## Cu7Pb (space group I4/mmm), on the lattice of Fe7Pb
EAM (force field) results
remark: doubtful: a control may not isolate what it is meant to, or may not be quite as described
single-crystal elastic constant C44: 24.50 GPa

## Hf4Zr4Mo3WIr4 (space group P-43m), +1.5% biaxial strain in the (001) plane
PET-MAD-S 1.6 (machine-learned potential) results
E(ε) − E(0): 8.307 meV per atom
average in-plane stress (tensile positive): 4.796 GPa

## BaGe4O9 (space group P321), -0.8% biaxial strain in the (11-20) plane
r2SCAN+rVV10 results
E(ε) − E(0): 0.939 meV per atom
average in-plane stress (tensile positive): -1.437 GPa

## cubic perovskite NiTlF₃ (space group Pm-3m, no. 221)
PBEsol results
remark: not the ground state
calculated bandgap energy: 0.40 eV

## GaIn₇Se₄S₄ (space group P3m1, no. 156), -3% (0001) biaxial strain
TPSS results
calculated bandgap energy: 1.24 eV

## Ag2MgSiO4 (space group I-4), at 2 GPa
r2SCAN results
volume: 12.7 Å³ per atom

## AgCoLa₂ (space group P4/mmm, no. 123)
PBEsol results
remark: doubtful
average electron speed at the Fermi level: 3.673 10⁵ m/s

## Na2AuGaF6 (space group C2/m)
HSE06 results
remark: doubtful
m_h* (harmonic average over directions): 5.549 m₀

## Bi₂Zr₃Sb (space group Cmcm, no. 63), -1.5% strain applied along the [010] axis
PBEsol results
calculated bandgap energy: 0.00 eV

## Cu₂Mn₂N (space group P4/mmm, no. 123)
PBEsol+SOC results
density of states within about 0.2 eV of the Fermi energy: 0.685 states/eV per atom
largest on-site spin moment: 3.611 Bohr magnetons
largest orbital moment magnitude on any atom: 0.015 Bohr magnetons

## TaWS2Se2 (space group P-3m1)
r2SCAN+D3(BJ)-ATM results
calculated bandgap energy: 0.00 eV

## Ti₂NbSSe₅ (space group P3m1, no. 156), +2% (0001) biaxial strain
HSE06 results
calculated bandgap energy: 0.00 eV

## Ga₂S₂Te (space group I4₁md, no. 109), ε_biax = -3% in the (110) plane, all other strains zero
r2SCAN results
CBM effective mass: 0.38 m₀

## AlSc₄SiNO₈ (space group P2₁/c, no. 14)
PBEsol results
static relative permittivity: 19.1

## Pd₈Mn (space group I4/mmm, no. 139), ↑↓↑↓ spin stacking of (101) planes
HSE06 results
remark: doubtful
volume: 15.0 Å³ per atom

## MgZnSe2 (space group R3m), +1.6% biaxial strain in the (10-10) plane
LDA results
m_h* (harmonic average over directions): 0.325 m₀

## Rh₆TiHf (space group P4/mmm, no. 123), +1.2% (001) biaxial strain
r2SCAN+SOC results
density of states within about 0.2 eV of the Fermi energy: 0.876 states/eV per atom

## Pb4Sn2Se3Te3 (space group Cm), at 1.5 GPa
PBEsol results
volume: 29.2 Å³ per atom

## Ru3Ni5 (space group Cmmm)
PBEsol results
volume: 11.5 Å³ per atom

## NO₂ (space group P-1, no. 2)
HSE06+BSE results
lowest direct exciton binding energy: 3.952 eV

## In₂Au₄Ba₃ (space group C2/m, no. 12)
PET-OMAD-S (machine-learned potential) results
volume: 28.2 Å³ per atom

## CO₂-I
r2SCAN+D3(BJ) results
calculated lowest direct band-gap energy E_dir: 7.492 eV

## ZnPt₂Fe (space group Pmmm, no. 47), uud state
r2SCAN results
calculated bandgap energy: 0.00 eV

## PtNi₃Nb₄Si₈ (space group I-42m, no. 121)
N12 results
calculated bandgap energy: 0.00 eV

## Mo₂Ni₂Si₃Ge (space group P4mm, no. 99)
BEEF-vdW results
volume: 13.3 Å³ per atom

## NbTi₂CrN₄ (space group Cm, no. 8), uud state
HSE06 results
density of states within about 0.4 eV of the Fermi energy: 0.277 states/eV per atom
spin polarisation near the Fermi level: 0.21 %
largest on-site spin moment: 2.312 Bohr magnetons

## Bi₅Zr₃In (space group P6/mmm, no. 191)
HSE06 results
calculated bandgap energy: 0.00 eV

## RuWV₆ (space group P4/mmm, no. 123)
SevenNet-0 (machine-learned potential) results
remark: without LO-TO splitting
highest-frequency Γ mode without LO–TO splitting: 244 cm⁻¹

## CaNiO2 (space group P4/mmm)
PBEsol results
remark: doubtful: two programs disagree under PBEsol
reflectivity R(λ = 589 nm): 16.15 %
refractive index n (λ = 589 nm): 1.404
absorption index k at 589 nm: 0.958

## TiTaCo (space group Fmmm), +1.5% biaxial strain in the (010) plane
PET-MAD-S 1.6 (machine-learned potential) results
E(ε) − E(0): 3.911 meV per atom
average in-plane stress (tensile positive): 2.838 GPa

## Mg6RhPt5 (space group Cmmm)
BEEF-vdW results
density of states within about 0.4 eV of the Fermi energy: 0.275 states/eV per atom

## CrIr3 (space group Pm-3m), +1.5% shear strain between [110] and [001]
HSE06 results
calculated bandgap energy: 0.00 eV